First-principles data

* Mn5Si3-type Zr5Si3 in P6_3/mcm, #193, As at the Si position (As_Si), 1 out of 12: r2SCAN+rVV10+SOC N(E) within ~0.4 eV of EF 0.499 states/eV per atom
* TiNbGaC in P-6m2: DFT (LDA) N(E) within ~0.4 eV of EF 0.318 states/eV per atom
* ZnPd3La2Ge4 in C222, #21, Sn at the Ge position (Sn_Ge) (site 2 of 3), 1 out of 12: r2SCAN+SOC N(E) within ~0.4 eV of EF 0.390 states/eV per atom
* ordered Sr0.75Ca0.25Rh2 in Cm, #8, neutral Sr-site vacancy (V_Sr) (next to 3 Ca, 12 Rh and 1 Sr), simulation box of 36 atoms: r2SCAN+D3(BJ) (remark: doubtful: the average over energy may be far from the value at the Fermi level itself, and can even change the other way) N(E) within ~0.4 eV of EF 1.053 states/eV per atom